First-principles data

| Crystal | Symmetry | System | Method | Remark | N(E) within ~0.2 eV of EF [states/eV per atom] |
|---|---|---|---|---|---|
| rhombohedral In3Te2 (11-20) surface | R-3m | film thickness 6.5 Å | PBEsol | - | 0.327 |
| AlAg6 | - | (101)-oriented slab, slab thickness ca. 9 Å, Miller indices {771} in the underlying cubic lattice, Au substitution at the outermost Ag positions | PBEsol | doubtful | 0.310 |